| crystal | space group | system | method | result |
|---|---|---|---|---|
| SrNi₃Zn₂ intermetallic | P6/mmm, no. 191 | - | r2SCAN | volume 15.4 Å³ per atom |
| cubic dititanium carbide | - | Heᵢ defect | r2SCAN | binding energy of a single interstitial He atom -2.21 eV; ΔV on adding one He atom 3.0 Å³; He-induced change in net cell magnetic moment (one atom added) 0.00 μ_B |
| PbTiO₃ (lead titanate) | R3̄, no. 148 | - | r2SCAN | net magnetic moment μ 0.00 μB per atom |
| Si: silicon with 2 C and 2 O added, structure 6db4ac | - | - | PBEsol | energy change from the start -2.08 eV |